DFT results

Q: What does r2SCAN give for Ta2MoFe6 (space group P-6m2)?
A: The modulus of rigidity is 109 GPa and the elastic modulus is 276 GPa.

Q: What does r2SCAN give for SnInNb2 (space group Imm2)?
A: The calculated density is 8.49 g/cm³, the decomposition energy (negative if stable) is 103 meV atom⁻¹, the cohesion energy is 4.70 eV/atom and the density of states at the Fermi level is 0.52 per eV per atom.

Task: estimate the r2SCAN result for D03 GaFe3 (100) (space group Fm-3m).
Answer: E_surf 2.1 J m⁻²

Q: What does r2SCAN+rVV10 give for WRuNbTe6 (space group P-1)?
A: The mean atomic volume is 26 Å³/atom.

Task: estimate the r2SCAN result for Al2GaMnTi4 (space group Pmmm).
Answer: mean atomic volume 16 Å³/atom

Task: estimate the r2SCAN+DMFT at 600 K result for Cu3O4 (space group I41/a).
Answer: relative DMFT spectral weight of the magnetic ions at the poorer gap edge (taken as 0 for no gap or a gap set by a wide band) 0.00 %

Task: estimate the r2SCAN+U result for Rh2Ga2MnCu3O9 (space group P-6m2).
Answer: E_f -1.3 eV/atom

Q: What does r2SCAN give for FeTiP (space group Pnma)?
A: The E_f is -1.0 eV/atom.